formula  symmetry  system  method  volume [Å³ per atom]
monoclinic PbSnSSe  P2/m, no. 10  (010) in-plane biaxial strain of -1.6%  DFT (r2SCAN)  26.5
LaCu2InO4  P-3m1  +1.5% biaxial strain in the (0001) plane  hybrid DFT (HSE06)  16.3
tetragonal Ca2Ag  I4/mcm, no. 140  -  DFT (r2SCAN)  31.1
trigonal TiNb3C2P2  P3m1, no. 156  -  r²SCAN+SOC  13.4